monoclinic Al6 B4 Cu2 O17 [Cm, No. 8]; r²SCAN; specific isochoric heat capacity cv at T = 298 K: 0.720 J/(g K)